DFT results

V3Pd on AlGaN2(000-1) | DFT-r2SCAN | interfacial energy σ: 0.61 J/m²
Pm(0001)/Ba2Bi2O5(100) junction | r2SCAN+rVV10 (remark: this method failed a lab check: work of separation) | ideal work of separation: 2.35 J/m²
ErMg(100)/Ga2AsP(100) [zincblende (110)] | r2SCAN+rVV10 with HSE06 band edges (remark: this method failed a lab check: a barrier's change between two metals on one substrate; 4f levels left out) | Schottky barrier to the conduction band: 1.00 eV | Schottky barrier to the valence band: 0.76 eV
BaMoO4(001)/TiCoSb(100) junction | r2SCAN+rVV10 | ideal work of separation: 1.53 J/m² | closest atomic contact across the interface: 2.06 Å | interfacial dipole: -0.53 eV